Compound  Symmetry  System  Functional  Remark  Result
glassy HfF4  -  reaction Hf(hfac)3* + F* → Hf vacancy + HfF(hfac)3(g) at a top Hf atom (originally bonded to 6 F), in-plane supercell area: 1.39 nm2  ωB97M-V//r2SCAN+rVV10  not checked against measurements; a state may be metastable; crowded by its periodic images; includes a rearrangement of the surface; one site of one small amorphous model  desorption energy of the etch product 2.66 eV
the aqueous cleavage of the Si-N bond of Si(SiH3)(NH2)2-NHSiH3 (a cluster model of silicon-rich nitride) by water (helped by H3PO4)  -  3 further explicit waters, etchant at 1 mol/L, associative path  PBE0-D3(BJ)/SMD//B3LYP-D4  this method missed its lab check; in ωB97M-V/SMD it lies below a neighboring minimum, so is no barrier from that side  Gibbs energy of the fourth transition state relative to the separated reactants (H transfer, 25 °C) -31.9 kJ/mol
the gas-phase dissociative ionization e⁻ + InMe(SiMe3) → In(SiMe3) + CH3⁺ + 2 e⁻  -  -  r2SCAN-D4//ωB97X-D3(BJ)  not checked against measurements  thermochemical threshold energy at 0 K 11.59 eV
α-quartz SiO2  P3221  Os on Si's site, net spin 3 μB at charge -1 and 2 μB at charge -2, in a metastable form at charge -1  r2SCAN  such values missed their lab check  emission width at 0 K (hole capture at charge -2) 0.54 eV
bare W(110) versus amorphous Si3N4 with 4.3 NH2 and 4.3 NH per nm²  -  initial uptake of bis(cyclopentadienyl)dimethylhafnium after the inhibitor 3-hexyne (100 Pa; a layer with a one-molecule gap in each cell wherever it stays), precursor at 10 Pa  transition-state theory on optB88-vdW//r2SCAN+rVV10 (no better than guessing on published processes)  r2SCAN+rVV10 missed its lab check on sticking probabilities; first steps on ideal surfaces, not a film's selectivity; one patch of a glass that a learned potential made; the slab has a lower form; this approach missed its lab check on selectivity; uptake on W(110) is rough  log10 of the uptake rate on W(110) over that on Si3N4 (150 °C) -26.5; log10 of the uptake rate on W(110) over that on Si3N4 (250 °C) -21.6
a-InGaZnO (In:Ga:Zn = 1:1:4)  -  H atom (neighbours Zn at 1.60 Å (which has 3 O), Zn at 1.73 Å (4 O); nearest O at 2.62 and 2.72 Å) at interstitial H (charge -1; as H on metal; nearest metals Zn at 1.6 Å, Zn at 1.7 Å, Zn at 2.9 Å, Ga at 3.2 Å and In at 3.5 Å)  LAK on r2SCAN geometries  such values missed their lab check, which had only other elements; a learned potential made the glass; usually not the lowest form at this charge; includes a lasting rearrangement of the glass  quadrupole coupling C_Q of ²H 0.063 MHz; field-gradient asymmetry η 0.54
Si nitride Si-N bond cleavage by F⁻ (Si(NH2)2(OH)-NHSiH3 cluster, water as solvent)  -  explicit solvation by 3 further H2O, 1 mol dm⁻³ etchant, by an associative mechanism  ωB97M-V/SMD//B3LYP-D4  this method missed its lab check; the change with temperature is unreliable; ωB97M-V's Si-N barriers are far below those from measured etch rates  Gibbs energy barrier at 80 °C (largest rise from the reactants or any minimum reached first) 84.7 kJ/mol; log10 of the Eyring rate per bond in s⁻¹ (80 °C, 1 mol/L of etchant) 0.3
homogeneous gas reaction in which Co(CO)2(NO) oxidatively adds Si2H6 to afford Co(SiH3)2(CO)2(NO)  -  -  ωB97M-V//ωB97X-D3(BJ)  spin-contaminated  Eckart tunneling factor at the highest transition state (100 °C) 1; Eckart tunneling factor at the highest transition state (200 °C) 1; Eckart tunneling factor at the highest transition state (300 °C) 1; Eckart tunneling factor at the highest transition state (400 °C) 1
gaseous TiCl2I⁺  -  singlet, cation of: dichloroiodotitanium  ωB97X-D3(BJ)  -  harmonic wavenumber (mode 1 of 6 in ascending order) 88 cm-1; harmonic wavenumber (mode 2 of 6 in ascending order) 103 cm-1; harmonic wavenumber (mode 3 of 6 in ascending order) 120 cm-1; harmonic wavenumber (mode 4 of 6 in ascending order) 353 cm-1; harmonic wavenumber (mode 5 of 6 in ascending order) 532 cm-1; harmonic wavenumber (mode 6 of 6 in ascending order) 582 cm-1
TiB2  P6/mmm  Ru migration by the interstitial mechanism  PBEsol on r2SCAN geometries  not checked against measurements  migration barrier (within the (001) plane) 0.28 eV; migration barrier (in all three dimensions) 1.81 eV
MoCl2(ads) → MoCl(ads) + Cl(ads) on the Mo(111) surface  -  -  RPBE//rev-vdW-DF2  this method puts whole depositions too far uphill  reaction energy (each species adsorbed separately) 0.03 eV
C  Fd-3m  Si on C's site, neutral, 1e20 defects/cm³  r2SCAN + T-matrix and Boltzmann transport  this method missed its lab check  lattice thermal conductivity at 200 K 2000 W/(m K); lattice thermal conductivity at 400 K 682 W/(m K); lattice thermal conductivity at 600 K 515 W/(m K)